Calculated properties

formula  space group  method  remark  undoped conductivity over relaxation time (a, 900 K) [×10¹⁸ per Ω m s]  undoped conductivity over relaxation time (c, 900 K) [×10¹⁸ per Ω m s]
hafnium(IV) sulfide  P63/mmc  r2SCAN with spin–orbit coupling  The undoped crystal's own electrons and holes change the coefficient by 10 μV/K or more up to 10¹⁸ per cm³ at 900 K, and the second set's often at heavier doping and lower temperature too. Those values hang on the gap, and on giving electrons and holes the same relaxation time. r2SCAN usually makes a gap too narrow. HSE06 gives these bands a gap of 1.82 eV  0.0056  0.0049